Computed values

We ran HSE06+D3 on a two-dimensional structure of monoclinic Hf2S3Te (space group #6) (2L) (remark: doubtful) and found that its ionization potential is 5.30 eV.

We ran MACE-MPA-0 (machine-learned potential) on SrCaCo4B4 (space group F222) and found that its volume is 12.8 Å³ per atom.

We ran DFT-LDA on neutral Pt on the Ni site in rhombohedral NiPtCoSi3 (space group #160) (simulation box of 24 atoms) and found that its density of states within about 0.4 eV of the Fermi level is 0.481 states/eV per atom.

When WPd3Cu2 (space group P4/mmm) is calculated with GGA-PBEsol, the bulk modulus is 211 GPa.

When ScBi3O6 (space group P21/c) is calculated with OFR2, the hole mass (harmonic mean over directions) is 0.962 m_e.

We ran DFT-LDA on a neutral C interstitial in TiVCSi (space group Pmm2) (32-atom cell, from the pure elements) (remark: doubtful: it includes the strain energy of another functional's geometry) and found that its defect formation energy is -0.02 eV.

We ran GGA-PBEsol on orthorhombic Ti2HfSiO8 (space group #35) (remark: without LO-TO splitting) and found that its top optical phonon is 825 cm⁻¹.

We ran DFT-LDA on a sheet of TiMo2S5Se (space group Cm) (2 layers) and found that its ionization potential is 6.11 eV.